DFT results

With PBE0, we obtain for TiSiC2 (R3m) (on the lattice of HfSiC2) a calculated minimum direct energy gap of 2.863 eV. Experiment gives unstrained SiC (4H, P63mc) a hole mass of 1 m_e (density-of-states). Calculations on wurtzite SiC (+1.2% biaxial strain in the (10-10) plane) with DFT (PBE) yield a hole effective mass m_h* harmonically averaged over directions of 0.670 m_e. Calculations on NiO2 (R-3m) with PBE+D3(BJ) yield an a-axis lattice constant of 2.811 Å, a theoretical density of 4.580 g/cm³, a mean NN distance of 1.877 Å and a d_min(Ni–any atom) of 1.877 Å. With DFT-LDA, we obtain for Pd2SeTe (P-6m2) (+2% biaxial strain in the (0001) plane, other dimensions held) a density of states N(E) averaged over approximately E_F ± 0.2 eV of 0.587 states/eV per atom.